[PET-MAD (a learned potential)] oxygen on a monolayer of Nb on Os on Nb(110): O adsorption energy at 1/4 ML coverage = -6.32 eV, incremental adsorption energy of O from 1/4 to 1/2 ML coverage = -5.71 eV, oxygen adsorption energy for the coverage step from 1/2 to 1 ML = -4.96 eV, perpendicular O vibrational frequency at 1/4 ML = 504 cm-1